* Sn<sub>2</sub>O (P-3m1, No. 164): MS-B86bl mean atomic volume 19.2 Å^3/atom
* Rb<sub>2</sub>TeBr<sub>4</sub>I<sub>2</sub> (C2/m, No. 12), lattice fixed to that of K<sub>2</sub>TeBr<sub>4</sub>I<sub>2</sub>: r2SCAN (remark: without LO-TO splitting) ω<sub>max</sub>(Γ) 187 1/cm
* MgCd4Se5 (R3m): GW (G₀W₀@r²SCAN) computed E<sub>g</sub> 1.84 eV
* CaCu2Ge2 (I4/mmm): PBEsol density of electronic states g(E) within roughly 0.2 eV on either side of the Fermi level 0.306 states/eV per atom, free-carrier plasma energy averaged over all directions 6.043 eV, intraband plasma frequency ω<sub>p</sub> (E ∥ ab) 5.456 eV, ω<sub>p</sub> ∥ c 7.073 eV, product of resistivity and electron mean free path, averaged over directions 12.18 10⁻¹⁶ Ω m², (ρλ)_ab 14.43 10⁻¹⁶ Ω m²
* Hf<sub>2</sub>TiRh (P4/mmm, No. 123): PET-OMat-S (machine-learned potential) (remark: without LO-TO splitting) ω<sub>max</sub>(Γ) 226 1/cm
* K2MgSiS4 (I-42m): AM05 mean atomic volume 23.6 Å^3/atom
* LaIr (P63/mmc): r2SCAN a 4.478 Å, lattice constant c 5.780 Å, density 10.96 g/cm^3, average distance from each atom to its closest neighbor 2.926 Å
* Na5InO4 (C2/m): r2SCAN average distance from Na to its 4 nearest neighbors 2.318 Å
* AgPtCuAl (Pmmm, No. 47): HSE06 density of electronic states g(E) within roughly 0.2 eV on either side of the Fermi level 0.307 states/eV per atom, mean Fermi velocity ⟨v<sub>F</sub>⟩ 8.339 10⁵ m/s, Hill-averaged shear modulus G<sub>H</sub> 41.83 GPa, Young's modulus E in the Hill approximation 114.8 GPa, Poisson's ratio (Hill) 0.373, longitudinal acoustic velocity (polycrystalline average) 4.288 km/s
* Bi4Te4SeS (P2/m): rVV10 mean atomic volume 33.4 Å^3/atom
* LiCo<sub>2</sub>GaS<sub>4</sub> (I-42m, No. 121): r2SCAN enthalpy of formation -0.86 eV atom⁻¹
* Zr4CN3 (R-3m), +3% shear strain between [0001] and [1-100]: PET-MAD-S 1.6 (machine-learned potential) (remark: without LO-TO splitting) ω<sub>max</sub>(Γ) 569 1/cm
* ZnSb<sub>2</sub> (Immm, No. 71): r2SCAN density 6.919 g/cm^3, average distance from each atom to its closest neighbor 2.845 Å, a 4.148 Å, b 5.908 Å, lattice constant c 12.10 Å, mean distance d<sub>avg</sub> of the 8 nearest atoms from the Zn site 3.143 Å
* SrCa<sub>2</sub>N<sub>2</sub> (P-3m1, No. 164): r2SCAN mean atomic volume 18.6 Å^3/atom
* Ti<sub>2</sub>S (P6<sub>3</sub>/mmc, No. 194), lattice fixed to that of Ti<sub>2</sub>Se: r2SCAN lowest zone-centre optic mode frequency (negative when imaginary) 108.0 1/cm
* BaMgC<sub>2</sub>O<sub>6</sub> (R-3, No. 148): HSE06 computed E<sub>g</sub> 6.41 eV